With PBEsol, we obtain for hcp Ru (10-11)[1-210] symmetric tilt grain boundary containing Cl (area per solute atom of 0.66 nm²) (remark: the same calculation in r2SCAN missed its lab check) an energy change on moving the solute from a substitutional site in bulk Ru to the most stable segregation site of -0.71 eV.